Simulation summary

ZnBe4Se2Te3 in I-4m2 by LDA -> mh* (harmonic average over directions) 0.311 m_0
Ni2Cu3 in R-3m by MACE-MPA-0 (machine-learned potential) -> lowest zone-center optical phonon frequency (negative if imaginary) 71.20 cm⁻¹